{"compound": "BaInTe2F", "space_group": "P4/mmm", "method": "r²SCAN+rVV10", "mean density of states in a window of roughly ±0.2 eV centred on E_F [states/eV per atom]": 0.300}
{"compound": "CaGe2Te3", "space_group": "Immm", "method": "MACE-MPA-0 (machine-learned potential)", "remark": "without LO-TO splitting", "highest-frequency Γ mode without LO–TO splitting [cm^-1]": 194}
{"compound": "TiMo3", "space_group": "Fm-3m", "system": "(111) plane strained biaxially by +3%", "method": "LDA", "mean density of states in a window of roughly ±0.2 eV centred on E_F [states/eV per atom]": 0.835, "mean Fermi velocity ⟨v_F⟩ [10⁵ m/s]": 5.355}
{"compound": "P4SO6", "space_group": "P2_1/c", "method": "r²SCAN+D3(BJ)", "shortest P–neighbor distance in the first coordination shell [Å]": 1.596, "d_max from P to its first coordination shell [Å]": 1.682}